Task: estimate the r2SCAN+rVV10 result for tetragonal ZrHoSb (space group I4/mmm).
Answer: net non-4f spin moment including spin–orbit interaction 0.09 μB per formula unit

Task: estimate the r2SCAN+rVV10 result for hexagonal Tm5Sb3 (space group P63/mcm).
Answer: net non-4f spin moment including spin–orbit interaction 1.07 μB per formula unit

Task: estimate the r2SCAN result for orthorhombic TlSm2 (space group Pmmn).
Answer: net non-4f spin moment including spin–orbit interaction 0.95 μB per formula unit

Q: What does r2SCAN give for Nd2Tl (space group P63/mmc)?
A: The net non-4f spin moment including spin–orbit interaction is 1.02 μB per formula unit.

Task: estimate the r2SCAN result for tetragonal Tl3Tb5 (space group I4/mcm).
Answer: net non-4f spin moment including spin–orbit interaction 1.07 μB per formula unit

Q: What does r2SCAN+rVV10 give for triclinic IrNd6Br10 (space group P-1)?
A: The net non-4f spin moment including spin–orbit interaction is 0.90 μB per formula unit.